| Crystal | Space group | Theory | Density of states N(E) averaged over approximately E_F ± 0.4 eV [states/eV per atom] |
|---|---|---|---|
| YbAgGe | P-62m | HSE12 | 0.469 |